Calculated properties

Task: estimate the r2SCAN result for BaTiO3 [P4mm] (tetragonal perovskite structure, in tension along [111], other stresses relaxed) (remark: in r2SCAN the structure is unstable, or nearly so, even before it's strained; on a k-mesh that may miss the band edges).
Answer: calculated band gap (at 7.5% tensile strain) 3.37 eV and calculated band gap (at 8.1% tensile strain) 3.40 eV